Computed values

intermetallic ScGa (space group Cmcm), (100) facet, 15.8 Å thick film by r²SCAN+SOC => surface energy 1.65 J m-2
Ti4CP2N (space group P-3m1), (11-20) facet, 7.8 Å thick film by vdW-DF3-opt2 (remark: doubtful: it includes the strain energy of another functional's geometry) => surface energy 2.45 J m-2
CdHg3ZnTe5 (space group Imm2), (100) surface, 9.1 Å film by PET-OMAD-S+D3(BJ) (machine-learned potential) => surface energy 0.42 J m-2
intermetallic LaIrAuGa2 (space group P4/nmm), (100) facet, 6.4 Å thick film by DFT-PBEsol => surface energy 1.22 J m-2
SrCu2Se2 (strontium copper selenide) (space group P-3m1), (11-20) facet, 10.3 Å thick film by PET-OMat-S+D3(BJ) (machine-learned potential) => surface energy 0.71 J m-2
BaZn2Sb2 (barium zinc antimonide) (space group P4/nmm), (100) facet, 12.6 Å thick film by hybrid DFT (HSE06) (remark: doubtful: it includes the strain energy of another functional's geometry) => surface energy 0.37 J m-2
Y2Sc2CSb2 (space group I4/mmm), (100) facet, 11.1 Å thick film by r²SCAN+rVV10+SOC => surface energy 1.29 J m-2
Ba2Sn3O8 (space group C2/m), (110) surface, 11.4 Å film by rigid-ion Morse (force field) => surface energy 1.11 J m-2
Heusler YCu2In, (110) facet, 9.2 Å thick film by PET-OMat-S (machine-learned potential) => surface energy 1.11 J m-2
intermetallic ScPdIn2 (space group Cmcm), (001) facet, 10.9 Å thick film by DFT (LDA) (remark: doubtful: it includes the strain energy of another functional's geometry) => surface energy 1.57 J m-2
Zr4TaC4 (zirconium tantalum carbide) (space group I4/m), (100) facet, 3.6 Å thick film by HISS (remark: doubtful: it includes the strain energy of another functional's geometry) => surface energy 2.68 J m-2
intermetallic V5Ru2 (space group C2/m), (001) facet, 13.1 Å thick film by HISS (remark: doubtful: it includes the strain energy of another functional's geometry) => surface energy 3.44 J m-2
intermetallic La2Ru2Al (space group Immm), (100) facet, 4.0 Å thick film by DFT-PBEsol => surface energy 1.16 J m-2
CaZn2GaSi (calcium zinc gallium silicide) (space group I-4m2), (100) facet, 4.0 Å thick film by DFT (LDA) (remark: doubtful: it includes the strain energy of another functional's geometry) => surface energy 1.03 J m-2
Sc5Sb4S (space group I4/mmm), (110) facet, 11.4 Å thick film by DFT-PBEsol => surface energy 0.54 J m-2
tantalum diboride (space group I41/amd), (110) facet, 11.2 Å thick film by HISS (remark: doubtful: it includes the strain energy of another functional's geometry) => surface energy 1.89 J m-2
SrSbO2Cl (space group P21/m), (110) facet, 10.5 Å thick film by DFT-PBEsol => surface energy 0.38 J m-2
trimagnesium dibismuthide (space group R-3c), (0001) facet, 8.6 Å thick film by MS-PBEl (remark: doubtful: it includes the strain energy of another functional's geometry) => surface energy 0.38 J m-2
intermetallic WMoCr (space group P4/nmm), (100) facet, 9.1 Å thick film by DFT (r2SCAN) => surface energy 3.59 J m-2
ZrCoSi (zirconium cobalt silicide) (space group Pnma), (001) facet, 10.6 Å thick film by hybrid DFT (HSE06) (remark: doubtful: it includes the strain energy of another functional's geometry) => surface energy 2.77 J m-2
SrScPd2Al (space group I-4m2), (100) surface, 8.5 Å film by hybrid DFT (HSE06) (remark: doubtful: it includes the strain energy of another functional's geometry) => surface energy 1.02 J m-2
ZrSbSe (space group Immm), (100) facet, 5.6 Å thick film by hybrid DFT (HSE06) (remark: doubtful: it includes the strain energy of another functional's geometry) => surface energy 1.05 J m-2
intermetallic Pt2NiZn (space group I4/mmm), (100) facet, 9.7 Å thick film by MACE-MPA-0 (machine-learned potential) => surface energy 1.71 J m-2
intermetallic V9Mo (space group C2/m), (110) facet, 8.0 Å thick film by DFT (r2SCAN) => surface energy 2.88 J m-2